| formula | system | functional | remark | result |
|---|---|---|---|---|
| uncovered amorphous Al$_{2}$O$_{3}$ surface | reaction AlCl3(CO)2* + 3 H* (on O) → Al vacancy holding 3 H + AlCl3(CO)2(g) at a top Al atom (originally bonded to 3 O), 1.11 nm² cell | rev-vdW-DF2//r²SCAN+rVV10 | not checked against measurements; a state may be metastable; one patch of a glass that a learned potential made | desorption energy of the etch product 2.07 eV |
| Σ = 59 (553) symmetric tilt grain boundary about the [1$\bar{1}$0] axis in fcc Ir | - | r²SCAN | - | radius of the largest interstitial hole, to the nearest nucleus 2.18 Å |
| amorphous Si3N4 with 4.3 NH2 and 4.3 NH per nm² | reaction [C6H5O]* + MoO2Cl2 → Cl* + [C6H5O]MoO2Cl at a full inhibitor layer of phenol (bound by phenol → C6H5O* + H*; 1.7 per nm²), less one molecule per cell,, 1.16 nm² cell | optB88-vdW//r²SCAN+rVV10 | not checked against measurements; its edge-sharing tetrahedra may be unusually reactive; one patch of a glass that a learned potential made; the slab has a lower form | transition-state energy (relative to the separated reactants) 0.50 eV; activation barrier (from the adsorbed state) 1.98 eV; reaction energy (from the separated reactants to the adsorbed products) -0.60 eV; reaction energy (from the separated reactants to the separated products) 0.35 eV |
| gas-phase dissociative ionization e⁻ + AuMe2 → AuMe + CH3⁺ + 2 e⁻ | - | B2GP-PLYP-D3(BJ)//ωB97X-D3(BJ) | not checked against measurements | thermochemical threshold energy at 0 K 10.81 eV |
| interstitial H near the HfO$_{2}$/Si(001) interface | 0.3 Å into the Si from interface 1, the upper (001) face of Si against HfO2, bonded to 1 O at charge +1, bonded to 2 Hf at charge -1 | TASK | one site in one model; a lower state of another sort isn't counted; its depth differs with its charge; the same calculation in HSE06 missed its lab check | effective correlation energy U (charge 0) -3.31 eV |
| O-site N in amorphous In-Ga mixed oxide ([In]:[Ga] = 3:1) | at an O site originally bonded to In at 2.14 Å, In at 2.19 Å, In at 2.28 Å | HISS | a learned potential made the glass; not checked against measurements, and a related check on crystals missed; a single hole may be bound too weakly; one site in one model | transition level below conduction band (+1/0) 0.43 eV; transition level below conduction band (0/-1) 0.77 eV; transition level above valence band (+1/0) 2.86 eV; transition level above valence band (0/-1) 2.52 eV |
| reactant complex of the gas-phase ligand exchange Mo(CH2CHCH2)Cp(CO)2 + Zn(C2H5)2 → Mo(C2H5)Cp(CO)2 + Zn(CH2CHCH2)(C2H5) | singlet | r²SCAN-D4//ωB97X-D3(BJ) | not checked against measurements | enthalpy at 298 K relative to the separated reactants 20.1 kJ/mol |
| the gas-phase reaction SnCl3(NHMe) → SnHCl3 + HN=CH2 | - | ωB97M-V//PBE0-D3(BJ) | not checked against measurements | activation enthalpy at 298 K (one step) 254.0 kJ/mol; Gibbs energy of activation at 298 K and 1 bar (one step) 258 kJ/mol; Gibbs energy of activation at 500 K and 1 bar (one step) 261 kJ/mol; Gibbs energy of activation at 700 K and 1 bar (one step) 263 kJ/mol |
| Ruddlesden-Popper Ba2TiO4 | (001) film at -2% biaxial strain, space group I4/mmm, the ideal Ruddlesden-Popper cell's axes a ≤ b | LDA | not checked against measurements | lattice constant a 3.865 Å; lattice constant b 3.865 Å; lattice constant c 13.300 Å; volume per formula unit 99.32 Å³; mean bond angle at the anions that join octahedra 180.0 degrees |
| gas-phase oxidative addition Ru(cymene) + H2O → RuH(cymene)(OH) | cymene: p-cymene | transition-state theory with Eckart tunneling on PW6B95-D3(BJ)//ωB97X-D3(BJ) (ωB97X-V for some structures) | the same calculation in ωB97M-V missed its lab check on rates; needs a change of spin, so may be far slower; may be far slower at low pressure | log10 of the rate constant in cm³ molecule⁻¹ s⁻¹ (100 °C, triplet path, high-pressure limit) -18.5; log10 of the rate constant in cm³ molecule⁻¹ s⁻¹ (200 °C, triplet path, high-pressure limit) -17.5; log10 of the rate constant in cm³ molecule⁻¹ s⁻¹ (300 °C, triplet path, high-pressure limit) -16.8; log10 of the rate constant in cm³ molecule⁻¹ s⁻¹ (400 °C, triplet path, high-pressure limit) -16.2 |
| amorphous In-Ga-O with In:Ga = 1:5 | O atom (bonded to 3 Ga at 1.82 to 2.04 Å), defect-free, quenched sample 1 | r²SCAN with semicore states | such values missed their lab check; a learned potential made the glass | quadrupole coupling C_Q of ¹⁷O 5.77 MHz |
| gaseous Rh(EtCp)(CO)2 | name: dicarbonyl(ethylcyclopentadienyl)rhodium | ωB97M-V//ωB97X-D3(BJ) | - | change in the cation's energy on relaxing from the neutral's geometry -0.37 eV |
| amorphous Si2N2O with 1.7 NH2, 3.4 OH and 3.4 NH per nm² | etch step (*NH)(*O)SiF2 + H2O(g) → (*O)SiF2(OH) + *NH2 (H2O breaking the Si-N back bond; once the site has reacted with 1 HF), at the Si that starts bonded to F at 1.58, F at 1.60, O at 1.62 and N at 1.68 Å, whose 1.68 Å bond breaks, 1.18 nm² cell | HSE06-D3(BJ)//r²SCAN+rVV10 | one patch of a glass that a learned potential made; one site of one small amorphous model; the surface is metastable, as it has a lower form | computed gap of the thin slab with its surface states (before the step) 5.14 eV; highest occupied level of the slab (before the step, relative to vacuum) -6.16 eV; lowest unoccupied level of the slab (before the step, relative to vacuum) -1.03 eV |
| pair of neutral Zn and Ru atoms in vacuum | lowest electronic state found, relative to the separate atoms | scalar-relativistic MP2 | not checked against measurements | interaction energy (0.3 Å apart) 8360.0 eV; interaction energy (0.35 Å apart) 5618.7 eV; interaction energy (0.4 Å apart) 3889.0 eV; interaction energy (0.45 Å apart) 2789.4 eV; interaction energy (0.5 Å apart) 2048.5 eV; interaction energy (0.6 Å apart) 1069.8 eV |
| electron-impact ion-pair formation from gas-phase Fe(CO)$_{3}$(N$_{2}$) producing Fe(CO)$_{2}$(N$_{2}$)⁻ and CO⁺ | - | PBE0-D3(BJ)//ωB97X-D3(BJ) | not checked against measurements; the double hybrid and the other functionals disagree | thermochemical threshold energy at 0 K 14.08 eV |
| anatase TiO2 with 1 Sr for Ti and 1 O vacancy in 16 formula units | lowest arrangement found, stress-free, space group Pm | r²SCAN+rVV10 | not checked against measurements | mean bond length of Ti 1.928 Å; effective coordination number of Ti 5.5; mean bond length of Sr 2.407 Å; effective coordination number of Sr 5.8 |
| a 4-layer stack of InSe in AbbA BccB AbbA BaaB stacking | sites lettered from the bottom, anions in capitals | r²SCAN+rVV10 | not checked against measurements | mean electrostatic potential at layer 2's atoms minus layer 1's (from the bottom) 11.5 mV; electron transfer upward from layer 1 to layer 2 0.22 ×10¹² cm⁻²; mean electrostatic potential at layer 3's atoms minus layer 2's (from the bottom) 2.0 mV; electron transfer upward from layer 2 to layer 3 -0.33 ×10¹² cm⁻²; mean electrostatic potential at layer 4's atoms minus layer 3's (from the bottom) -14.5 mV; electron transfer upward from layer 3 to layer 4 0.13 ×10¹² cm⁻² |
| SiO$_{2}$ on a Si(001) substrate (model #2) | Si dangling bond (backed by three Si, a centre of the Pb family) near the interface, 1.1 Å into the Si from interface 1 | r²SCAN | one site in one model; the same calculation in HSE06 failed its lab check | effective correlation energy U (charge 0) 1.00 eV |
| missing O atom with F added, near the boundary of amorphous Al$_{2}$O$_{3}$ on amorphous SiO$_{2}$ | 0.6 Å into the amorphous Al2O3 from interface 1 | HISS | one site in one model; includes a wider rearrangement of the stack; an unsure charge correction; not checked against measurements | binding energy (positive if bound) relative to a free F atom (charge +1 before and after) 7.74 eV |
| NH$_{3}$ adsorbed on Mo(321) | 1.11 nm² cell | r²SCAN+rVV10//rev-vdW-DF2 | at best metastable in rev-vdW-DF2 | mean adsorption energy per adsorbate (negative if bound) (9.0 per nm²) -0.72 eV |
| [HfF(OH)$_{3}$(H$_{2}$O)$_{3}$](aq) + HF ⇌ [HfF$_{2}$(OH)$_{2}$(H$_{2}$O)$_{2}$](aq) + 2 H$_{2}$O | - | PBE0-D3(BJ)/SMD//B3LYP-D4 with 12 explicit outer waters | not checked against measurements, and ωB97M-V/SMD's mean absolute error on binding constants is 1.8 log units | log10 of the equilibrium constant at 25 °C 8.2 |
| amorphous SiO2 with one OH group to six Si (modelled as Si36O75H6) | reaction Si-OH + H2O → Si-OH + H2O of one molecule with one Si-OH bond, at one 1.6 Å bond picked as typical, with the attacked Si bonded to 4 O, and the leaving O to 1 H and 1 Si at an angle of 126° to the bond | r²SCAN+rVV10 | the glass is a bond-switching model; other bonds change too | zero-point correction to the energy of the molecule beside the bond before it reacts (relative to the free gas and the empty glass) 0.15 eV |
| ScF⁺ formation from gas-phase ScOF (e⁻ + ScOF → ScF⁺ + O + 2e⁻) | - | ωB97M-V//ωB97X-D3(BJ) | not checked against measurements; unsure, as CCSD(T) disagrees | thermochemical threshold energy at 0 K 13.03 eV |
| fluorinated monoclinic HfO2(-111), with 18.3 F per nm² | Hf atom (bonded to 4 Cl, and to 2 F of the surface) of intact adsorbed HfCl4, coverage 0.76 per nm² | r²SCAN on r²SCAN+rVV10 geometries | the surface is metastable, as it has a lower form; partly dissociated, with a bond stretched by over 18%; a bond of the surface opens | Bader charge of Hf (ground state) 2.44 e; Bader charge of Hf (with the core hole, counting its charge) 2.49 e; adsorbate's gain of Bader electrons with the core hole (which overstates the charge transfer) 0.18 |
| layered hexagonal (held flat) AlN with La on 8.33% of the cation sites | clamped to the wurtzite phase's (0001) plane at 0% biaxial strain, one quasi-random Al44La4N48 cell | LDA | not checked against measurements | energy relative to the wurtzite film 421.2 meV per formula unit |
| interstitial N at the Σ5 (210)[001] symmetric tilt grain boundary in L12 Al3Sc | most stable interstitial site, one solute atom per 1.12 nm² | r²SCAN | not checked against measurements | segregation energy from an interstitial site in bulk Al3Sc (negative if bound) -0.75 eV |
| +2 charge state of a peroxide created by self-trapping of holes in a-In-Zn-O (In-to-Zn ratio of 5 to 1) | on atoms within a few Å of an O site at the top of the valence band, originally bonded to Zn at 1.90 Å, In at 2.09 Å, In at 2.22 Å | HISS | a learned potential made the glass; not checked against measurements, and a related check on crystals missed; one site in one model | transition level below conduction band (+2/0) 1.43 eV; transition level above valence band (+2/0) 1.50 eV |
| ZrO$_{2}$ with an amorphous structure | reaction Zr-O + H2O → Zr-OH + H-O of one molecule with one Zr-O bond, at one 2.02 Å bond picked as typical, with the attacked Zr bonded to 7 O, and the leaving O to 3 Zr at angles of 107° and 145° to the bond | PBE0-D3(BJ) on r²SCAN+rVV10 geometries | barely checked against measurements; a learned potential made the glass; other bonds change too; probably about 0.2 eV too low, to judge by coupled cluster on molecules; the search is unsure in glasses with a metal; includes the molecule's move from another atom, where it may react more easily; the attacked bond doesn't fully break | activation barrier (from the molecule's lowest state beside the bond) 0.78 eV |
| melt-quenched amorphous InGaZnO$_{4}$ (quench rate 270 K/ps) | O vacancy (charge +1; the missing O was bonded to 1 In, 1 Ga and 2 Zn; nearest metals Ga at 1.8 Å, Zn at 2.1 Å, In at 2.3 Å, Zn at 2.7 Å and Ga at 3.5 Å) | HSE06 on r²SCAN geometries | not checked against measurements; a learned potential made the glass; it may ionize in a larger cell; this form is never the stable one in HSE06 | standard deviation of the whole ESR pattern from In, Ga and H hyperfine splittings 45.6 mT; standard deviation of the whole ESR pattern from In, Ga and H hyperfine splittings (without the nucleus that adds most) 18.0 mT; participation ratio of the spin (as a share of a cell of about 170 atoms) 0.050 |
| clean Rh(111) | intact adsorbed HCHO, coverage 1.01 per nm² | r²SCAN on r²SCAN+rVV10 geometries | - | work function with the adsorbate 4.98 eV |
| gas-phase reaction SiMe3I → SiMe3 + I | - | a collision-limit estimate on PBE0-D3(BJ) | not checked against measurements | log10 of an upper bound on the high-pressure rate constant in s⁻¹ (200 °C) -19.9; log10 of an upper bound on the high-pressure rate constant in s⁻¹ (300 °C) -13.6; log10 of an upper bound on the high-pressure rate constant in s⁻¹ (400 °C) -9.1 |
| adsorbed SiH$_{4}$ on hydroxylated bixbyite-type Y$_{2}$O$_{3}$(111), 3.1 bridging OH/nm² | coverage 0.52 per nm², intact | r²SCAN+rVV10 | - | net Bader charge on the adsorbate 0.01 e; vacuum level shift on adsorption 0.56 eV |